Simulation summary

- MgYScHfO6 [#146], (0001) plane strained biaxially by -1.2%: DFT-PBEsol E_strained − E_unstrained 3.744 meV per atom, half-trace of the in-plane stress tensor (compression negative) -4.199 GPa